Computed values

When the recoil ejection of F from the surface of (110)-oriented tungsten with 21.2 × 10¹⁴ fluorine atoms/cm² added to its bare surface (0.85 nm² slab at 0 K, outermost F launched along the outward normal, 1 bond to substrate W) is calculated with PBEsol on r2SCAN geometries (remark: the same calculation in r2SCAN missed its lab check on differences between elements' cohesive energies), the unrelaxed binding energy of F (cost of removal as a neutral atom, all atoms fixed) is 6.87 eV. We ran r2SCAN+rVV10 on r2SCAN geometries on the recoil ejection of HfF from the surface of rearranged form of amorphous HfO2 with F, then modified (added HF: 1.7 per nm²) (outward normal recoil of the whole HfF group, 4 Hf-F and 1 Hf-O bonds to the surface, Hf 1.84 Å below the highest atom, 1.19 nm² cell at 0 K) (remark: not checked against measurements; a learned potential made the glass) and found that its rigid separation energy of neutral HfF from the surface (no atoms relaxed) is 20.59 eV. We ran DFT (r2SCAN) on the recoil ejection of Cu from the surface of bare Cu(100) slab (recoil direction 25° off the outward surface normal, random unblocked azimuth, given to an outermost Cu atom with 8 Cu-Cu bonds to the surface, 1.01 nm² supercell, 0 K) (remark: this method missed its lab check on differences between elements' cohesive energies) and found that its unrelaxed binding energy of Cu (cost of removal as a neutral atom, all atoms fixed) is 4.54 eV. We ran r2SCAN+rVV10 on r2SCAN geometries on the recoil ejection of AlF from the surface of F-modified α-Al$_2$O$_3$(0001) (O → 2 F, 10.2 nm⁻², from the bare surface) (outward-normal kick to the whole AlF group incl. shared ligands, 1 Al-O, 3 Al-F and 1 F-Al bonds to the surface, Al 2.74 Å below the highest atom, 1.37 nm² cell, 0 K) (remark: not checked against measurements) and found that its rigid separation energy of neutral AlF from the surface (no atoms relaxed) is 14.46 eV. When the recoil ejection of F from the surface of TiN(100) with each replaced N exchanged for 3 F, 8.4 per nm², starting from the bare surface (0.71 nm² slab at 0 K, outermost F launched along the outward normal, 1 bond to substrate Ti) is calculated with PBEsol on r2SCAN geometries (remark: not checked against measurements), the unrelaxed binding energy of F (cost of removal as a neutral atom, all atoms fixed) is 6.75 eV. When the recoil ejection of Cl from the surface of Si(110), with one H on each top Si atom, then modified (added HCl: 3.2 per nm²) (kick along the outward normal to the Cl atom, which has 1 Cl-Si bond to the surface and is outermost, 1.25 nm² cell at 0 K) is calculated with PBEsol on r2SCAN geometries (remark: the same calculation in r2SCAN missed its lab check on differences between elements' cohesive energies), the unrelaxed binding energy of Cl (cost of removal as a neutral atom, all atoms fixed) is 4.76 eV. We ran PBEsol on r2SCAN geometries on the recoil ejection of GeF from the surface of initially bare Ge(100), with buckled dimers (p(2×2)), then modified (added F: 3.1 per nm²) (kick along the outward normal to the group GeF as a whole, which has 3 Ge-Ge bonds to the surface and whose Ge lies 1.67 Å below the highest atom, 1.28 nm² cell at 0 K) (remark: the same calculation in r2SCAN missed its lab check on differences between elements' cohesive energies) and found that its rigid separation energy of neutral GeF from the surface (no atoms relaxed) is 4.40 eV. We ran HSE06 on r2SCAN geometries on the recoil ejection of C from the surface of 4H-SiC(0001) (H-covered, one H atop each uppermost Si) (kick 25° from the outward normal at a random open azimuth to the C atom with 4 C-Si bonds to the surface, 2.10 Å below the highest atom, 0.98 nm² cell at 0 K) (remark: not checked against measurements) and found that its unrelaxed binding energy of C (cost of removal as a neutral atom, all atoms fixed) is 13.40 eV. We ran DFT (r2SCAN) on the recoil ejection of W from the surface of bare WC(0001), ending in W (kick along the outward normal to the W atom, which has 3 W-C bonds to the surface and is outermost, 0.88 nm² cell at 0 K) (remark: not checked against measurements; the free atom's calculated spin isn't the real one's) and found that its unrelaxed binding energy of W (cost of removal as a neutral atom, all atoms fixed) is 12.35 eV. When the recoil ejection of Br from the surface of β-Si3N4(0001) with 6.0 NH2 and 6.0 NH per nm², then modified (NH2 replaced by Br: 0.7 per nm²) (kick along the outward normal to the Br atom, which has 1 Br-Si bond to the surface and lies 0.28 Å below the highest atom, 1.50 nm² cell at 0 K) is calculated with r2SCAN+rVV10 on r2SCAN geometries (remark: not checked against measurements), the unrelaxed binding energy of Br (cost of removal as a neutral atom, all atoms fixed) is 4.52 eV. We ran HSE06 on r2SCAN geometries on the recoil ejection of SiCl from the surface of H/Si$_{0.5}$Ge$_{0.5}$(100)-(2×1) (1 H per dimer atom) + HCl (0.8 nm⁻²) (outward normal kick, whole SiCl moiety, anchored by 1 Si-Si and 2 Si-Ge back-bonds, Si 1.93 Å below the highest atom, 1.22 nm² cell, 0 K) (remark: not checked against measurements) and found that its rigid separation energy of neutral SiCl from the surface (no atoms relaxed) is 6.11 eV. When the recoil ejection of O from the surface of rearranged form of fluorinated β-Ga2O3(010), with terminal F and bridging F (1.37 nm² slab at 0 K, O launched along the outward normal from 3.01 Å below the top atom, 4 bonds to substrate Ga) is calculated with HSE06 on r2SCAN geometries (remark: not checked against measurements), the unrelaxed binding energy of O (cost of removal as a neutral atom, all atoms fixed) is 8.00 eV.